DFT results

Q: What does r2SCAN+rVV10 give for monolayer Ga2S3 in the α-In2Se3 structure (at -2% biaxial strain, uniform polarization reversal at fixed lattice, starting with the fourfold metal below and sixfold above, s is the path length over all atoms) (remark: not checked against measurements)?
A: The energy relative to the start at s = 1.92 Å is 124.6 meV per 5-atom cell.